optB88-vdW run on CuAlTe2 (R3m, No. 160) finished: E_form = -0.31 eV per atom
DFT-HSE06 run on InHBr2 (I4/mcm, No. 140) finished: E_form = -0.52 eV per atom
PET-OMat-S (machine-learned potential) run on TaAlSi (P3112) finished: E_form = -0.35 eV per atom
DFT-r2SCAN run on Y3PdAg2 (P4/mmm) finished: E_form = -0.53 eV per atom
DFT (LDA) run on Ag2CdPbS3Te (Cm, No. 8) (remark: doubtful: it includes the strain energy of another functional's geometry) finished: E_form = -0.21 eV per atom
DFT-r2SCAN run on Mg3ZnCd2S4Se2 (P1, No. 1) finished: E_form = -1.22 eV per atom
DFT (LDA) run on Sr8CuN4 (R-3m, No. 166) (remark: doubtful: it includes the strain energy of another functional's geometry) finished: E_form = -0.81 eV per atom
SCAN run on KCdCO3F (P-6m2, No. 187) finished: E_form = -1.94 eV per atom
MS0 run on Li2PbSn (F-43m, No. 216) finished: E_form = -0.23 eV per atom
SCAN run on Ti2Mo2AgCu3 (P4mm, No. 99) (remark: doubtful: it includes the strain energy of another functional's geometry) finished: E_form = 0.13 eV per atom
DFT-r2SCAN run on Ni3In2 (P-3m1, No. 164) finished: E_form = -0.03 eV per atom
PET-MAD-S 1.6 (machine-learned potential) run on MgZn3C4N8 (R-3m, No. 166) finished: E_form = -0.33 eV per atom
DFT-r2SCAN run on Mg3Zn3S5Se (P1) finished: E_form = -1.28 eV per atom
DFT-HSE06 run on La4Ge2SSe (Imma, No. 74), Imma configuration, 62% heteroatomic pairs (remark: doubtful: it includes the strain energy of another functional's geometry) finished: E_form = -1.66 eV per atom
DFT-r2SCAN run on NaCu7O4 (C2/m, No. 12) finished: E_form = -0.63 eV per atom
PET-MAD-S 1.6 (machine-learned potential) run on Mg2Cu2PAs (P-6m2) finished: E_form = -0.39 eV per atom
DFT-HSE06 run on Sc5PtAu4 (P4/mmm) (remark: doubtful: it includes the strain energy of another functional's geometry) finished: E_form = -0.96 eV per atom
vdW-DF3-opt2 run on Sc2GeCl2 (R-3m, No. 166) finished: E_form = -1.69 eV per atom
r2SCAN+rVV10+SOC run on CaPdAl2Ge (I4mm, No. 107) finished: E_form = -0.74 eV per atom
DFT-HSE06 run on SrNbS3 (Pm-3m) (remark: doubtful: it includes the strain energy of another functional's geometry) finished: E_form = -1.45 eV per atom
DFT-PBEsol run on Ti2V4MoWSi4 (Cm, No. 8) finished: E_form = -0.31 eV per atom
DFT-PBEsol run on BaCa3Te4 (Cmmm, No. 65) finished: E_form = -1.66 eV per atom
DFT-HSE06 run on NiTiO3 (R32, No. 155), R32 configuration, 88% heteroatomic pairs (remark: not the ground state; doubtful: it includes the strain energy of another functional's geometry) finished: E_form = -2.53 eV per atom; vs experiment: NiTiO3 (R-3): formation enthalpy = -1202.4 kJ/mol (298 K)
DFT (LDA) run on GaAlSb2 (Cm, No. 8) (remark: doubtful: it includes the strain energy of another functional's geometry) finished: E_form = -0.13 eV per atom
DFT-HSE06 run on LaCu2Ga (P6_3/mmc, No. 194) (remark: doubtful: it includes the strain energy of another functional's geometry) finished: E_form = -0.37 eV per atom
PET-OMat-S (machine-learned potential) run on ScGa5B2N8 (P3m1) finished: E_form = -0.51 eV per atom
PET-OMat-S (machine-learned potential) run on Zr4VGe3 (I4/mcm, No. 140) finished: E_form = -0.71 eV per atom
DFT (LDA) run on NiAgPd2Au2 (P3m1, No. 156) (remark: doubtful: it includes the strain energy of another functional's geometry) finished: E_form = 0.07 eV per atom
DFT-r2SCAN run on Sc2MnC2 (C2/m, No. 12) finished: E_form = -0.49 eV per atom
DFT-PBEsol run on Ga7N5P2 (R3m, No. 160) finished: E_form = -0.34 eV per atom
rev-vdW-DF2 run on La2RhIn4Pb2 (I4/mmm) (remark: doubtful: it includes the strain energy of another functional's geometry) finished: E_form = -0.51 eV per atom
DFT-r2SCAN run on CuRhF6 (P-3, No. 147) (remark: doubtful: the run may have ended in a false, metastable or unconverged electronic or spin state) finished: E_form = -1.72 eV per atom